First-principles data

| Compound | Space group | Case | Method | Remark | Result |
|---|---|---|---|---|---|
| GeSi | C2/m | at 300 K | r2SCAN | - | median mean free path (MFP) of heat-conducting phonons 630 nm; median group velocity of heat-carrying phonons 3.3 km/s; median lifetime of heat-carrying phonons 150 ps |
| OsCeSi | P4/nmm | - | r2SCAN | - | pressure coefficient dω/dp of the highest optical phonon 2.5 cm-1/GPa; Grüneisen parameter of the highest-frequency mode 0.54; min. Grüneisen γ (modes ≥ 50 cm-1) 0.36; B 78 GPa |
| SnP4 | P2_1/c | - | r²SCAN + spin-orbit coupling | The undoped crystal's own electrons and holes change the coefficient by 10 μV/K or more up to 10²⁰ per cm³ at 300 K, up to 10²⁰ at 600 K and up to 10²¹ at 900 K, and the second set's often at heavier doping and lower temperature too. Those values, of which some even have their sign reversed, hang on the overlap, and on giving electrons and holes the same relaxation time. r2SCAN can close a real gap. HSE06 gives these bands no gap | smallest eigenvalue of the σ/τ tensor at zero doping and 300 K 21 ×10¹⁸ per Ω m s; smallest eigenvalue of the σ/τ tensor at zero doping and 600 K 25 ×10¹⁸ per Ω m s; smallest eigenvalue of the σ/τ tensor at zero doping and 900 K 31 ×10¹⁸ per Ω m s |
| Mg2Ba3Sb4 | C2/m | - | r²SCAN+rVV10 | - | RMS atomic displacement (Ba, a axis, 298 K) 0.114 angstrom; root-mean-square displacement of barium atoms along b at 298 K 0.111 angstrom; rms displacement of Ba along c at 298 K 0.119 angstrom; RMS atomic displacement (Mg, a axis, 298 K) 0.116 angstrom; root-mean-square displacement of magnesium atoms along b at 298 K 0.113 angstrom; rms displacement of Mg along c at 298 K 0.118 angstrom |
| PtZnO3 | R-3 | electrons | r²SCAN + spin-orbit coupling | - | thermopower at 600 K for a doping level of 1e+18 cm⁻³ -748 μV K⁻¹; thermopower at 600 K for a doping level of 1e+19 cm⁻³ -550 μV K⁻¹; thermopower at 600 K for a doping level of 1e+20 cm⁻³ -352 μV K⁻¹; thermopower at 600 K for a doping level of 1e+21 cm⁻³ -160 μV K⁻¹ |
| C8H6Br2HgN4 | P2_1/c | holes | HSE06 + spin-orbit coupling | - | highest power factor normalised by the relaxation time at 300 K 7.1 ×10¹⁰ W/(m K² s); highest power factor normalised by the relaxation time at 600 K 16 ×10¹⁰ W/(m K² s); highest power factor normalised by the relaxation time at 900 K 20 ×10¹⁰ W/(m K² s) |
| AgK2Sb | Cmcm | holes | HSE06 + spin-orbit coupling | - | highest power factor normalised by the relaxation time at 300 K 22 ×10¹⁰ W/(m K² s); highest power factor normalised by the relaxation time at 600 K 35 ×10¹⁰ W/(m K² s); highest power factor normalised by the relaxation time at 900 K 42 ×10¹⁰ W/(m K² s) |
| CoZnCaF6 | P-31c | - | HSE06 | - | optical dielectric constant 2.17; refractive index n 1.47; n_max − n_min 0.036; optical reflectivity at photon energies below Eg 0.036; αel 7.83 Å³ per formula unit |
| Ti4ZrPb5O15 | Cmm2 | at 300 K | r2SCAN | - | lattice thermal conductivity κL of an individual 100 nm crystallite along the a axis 2.4 W m-1 K-1; intragrain lattice thermal conductivity along b for a grain size of 100 nm 2.3 W m-1 K-1; κL ∥ c (within one 100 nm grain) 1.5 W m-1 K-1 |
| AlGaCu2Te4 | I-4 | - | r²SCAN and r²SCAN+rVV10 | signs depend on the cell's orientation | electro-optical coefficient r41 -4.49 pm/V; electro-optical coefficient r63 -4.43 pm/V; electro-optical coefficient r51 -0.04 pm/V; electro-optical coefficient r13 0.00 pm/V |
| InBiTe | Pnma | - | r²SCAN+rVV10 | - | Δa/a (%) per 1% ΔV/V 0.05; percent change in lattice parameter b per 1% change in volume 0.00; Δc/c0 in percent at a ΔV/V0 of 1% 0.94 |
| CaSb2S4 | C2 | - | r²SCAN+rVV10 | without LO-TO splitting | maximum zone-center phonon frequency (no LO-TO splitting) 347 cm⁻¹ |